[WC] AlOCl (aluminium oxychloride), 2D sheet: formation enthalpy = -2.44 eV per atom
[PBEsol] InAgLi2 [Fm-3m]: formation enthalpy = -0.26 eV per atom
[PBE] NbZr2SiO8 [Cmmm]: formation enthalpy = -2.89 eV per atom
[RPBE] MgZnF4 [Cmmm]: formation enthalpy = -2.96 eV per atom
[PET-OMat-S (machine-learned potential)] CsYGa4H4 [P2/m]: formation enthalpy = -0.21 eV per atom
[PBEsol] TiMoHf2O8 [P-42m]: formation enthalpy = -3.02 eV per atom
[SevenNet-l3i5 (machine-learned potential)] ZrCrAgTe4 [P2/m]: formation enthalpy = -0.42 eV per atom
[PBEsol] MgNaHBr2 [Pmmm]: formation enthalpy = -1.15 eV per atom
[PET-OMat-S (machine-learned potential)] NbW3Si8 [C2/m]: formation enthalpy = -0.37 eV per atom
[PET-OMAD-S (machine-learned potential)] Ti2Hf4C3N3 [Pm]: formation enthalpy = -1.50 eV per atom
[PET-OMat-S (machine-learned potential)] Ti2CoRuSi8 [P2/m]: formation enthalpy = -0.33 eV per atom
[MACE-MPA-0 (machine-learned potential)] HfP2S6 [Fdd2]: formation enthalpy = -0.70 eV per atom